Q: What does GGA-PBEsol give for Fe3SnGe (R-3m)?
A: The wavenumber of the lowest-lying optical phonon at the Brillouin zone centre (negative if imaginary) is 101.9 cm^-1.

Q: What does GGA-PBEsol give for CoRh4V4 (I4/mmm, #139)?
A: The wavenumber of the lowest-lying optical phonon at the Brillouin zone centre (negative if imaginary) is 110.8 cm^-1.